{"compound": "1T-TaS2", "system": "O_S center, dopant: O, 12.5%", "method": "HSE06+D3(BJ)", "density of states within about 0.4 eV of the Fermi level [states/eV per atom]": 0.328}
{"compound": "BaAg4Sb2(100) surface", "space_group": "P42/mnm, No. 136", "system": "4.2-Å-thick slab", "method": "WC", "remark": "doubtful", "work function [eV]": 4.0}
{"compound": "La2AgP2O", "space_group": "C2/m", "method": "DFT-HSE06", "computed smallest direct gap [eV]": 0.661}
{"compound": "NbCrTe5(100) surface", "space_group": "P21/m, No. 11", "system": "8.8-Å-thick slab", "method": "MS-B86bl", "remark": "doubtful: it includes the strain energy of another functional's geometry", "surface energy [J/m²]": 0.5}
{"compound": "La13Zn2", "space_group": "P-1", "system": "neutral La vacancy (site 1 of 7), 30-atom cell", "method": "DFT-r2SCAN", "density of states within about 0.4 eV of the Fermi level [states/eV per atom]": 1.333}
{"compound": "ZrPt4Hg3Au", "space_group": "Fmm2, No. 42", "method": "MACE-MPA-0 (machine-learned potential)", "remark": "doubtful: it relaxed to a cell whose proportions differ from the given one's by over 8%", "transverse speed of sound in a polycrystal [km/s]": 1.185, "elastic Debye temperature [K]": 152.7}
{"compound": "PtPd2Tl", "space_group": "P4/mmm, No. 123", "method": "DFT-r2SCAN", "lattice constant a [Å]": 4.114, "lattice constant c [Å]": 3.946, "density [g/cm³]": 15.22, "mean distance to the nearest neighbour [Å]": 2.850, "mean distance from Pt to its 12 nearest neighbours [Å]": 2.870}
{"compound": "Hf4Cr3C2N5", "space_group": "R3m, No. 160", "system": "Zr_Hf center (site 3 of 4), dopant: Zr, 25%", "method": "DFT-PBEsol", "lattice constant a [Å]": 3.141, "lattice constant c [Å]": 50.84, "mean distance from the doped site to its 6 nearest neighbours [Å]": 2.260, "change in volume per atom [%]": 0.558}
{"compound": "Zr2Rh2In", "space_group": "P4/mbm", "method": "DFT-PBEsol", "density of states within about 0.4 eV of the Fermi level [states/eV per atom]": 0.664}
{"compound": "RuCoAl(001) surface", "space_group": "Cmcm, No. 63", "system": "8.5-Å-thick slab", "method": "DFT-PBEsol", "surface energy [J/m²]": 2.1}
{"compound": "Ga8P7As", "space_group": "R3", "system": "N substituting for P (site 3 of 3), 1 in 14", "method": "DFT-r2SCAN", "computed widest gap near the Fermi level [eV]": 0.313, "computed gap between filled and empty levels [eV]": 0.313}
{"compound": "Zr2AgAl(100) surface", "space_group": "I4/mmm, No. 139", "system": "8.6-Å-thick slab", "method": "DFT-PBEsol", "surface energy [J/m²]": 1.7}